With r2SCAN+DMFT at 600 K with J = 0.9 eV and a fixed double counting, we obtain for orthorhombic Mn$_{2}$Co$_{3}$Al (space group Cmmm, no. 65) (j: 0.9, double counting: fixed, bands: r2scan, kelvin: 600) a change in resistivity ρ on lowering the assumed scattering rate from Γ to Γ/10 of 9 %, a thermoelectric power factor S²σ of the paramagnetic phase at 600 K from DMFT of 1.5 μW/(cm K²) and a κ$_{e}$(600 K) from paramagnetic DMFT of 9.3 W m-1 K-1.